Computed values

compound; space group; system; functional; result
intermetallic NbRh; -; (101) slab, ~11 Å thick, outermost Nb replaced by V; HSEsol; "density of states within about 0.2 eV of the Fermi level 0.520 states/eV per atom; spin polarisation near the Fermi level 15.07 %; largest spin moment on one atom 2.267 μB"
intermetallic BaMgCu; P4/nmm; -; HSE; density of states within about 0.2 eV of the Fermi level 0.618 states/eV per atom
strontium yttrium sulfide (SrY₂S₃); P3̄m1; (112̄0) facet, d_slab = 5.9 Å; HSE; density of states within about 0.2 eV of the Fermi level 0.417 states/eV per atom
ZrSbSe; Immm; -; r²SCAN; "density of states within about 0.2 eV of the Fermi level 0.201 states/eV per atom; shear modulus (Hill average) 51.26 GPa; Young's modulus (Hill average) 127.4 GPa; Poisson's ratio (Hill average) 0.243; longitudinal speed of sound in a polycrystal 4.694 km/s; transverse speed of sound in a polycrystal 2.736 km/s"
Sc₆As₅Se(010); C2/m; d_slab = 5.7 Å; GGA-PBEsol; density of states within about 0.2 eV of the Fermi level 0.505 states/eV per atom
barium ruthenium phosphide (BaRuP); P4/nmm; -; LDA; density of states within about 0.2 eV of the Fermi level 0.632 states/eV per atom
L12 Pt3Sn; Pm-3m; -; r²SCAN+SOC; "density of states within about 0.2 eV of the Fermi level 0.334 states/eV per atom; mean Fermi velocity 2.593 10⁵ m/s"
intermetallic Sc₃Pd₂Zn(110); P4/mmm; d_slab = 9.3 Å; HSEsol; density of states within about 0.2 eV of the Fermi level 0.575 states/eV per atom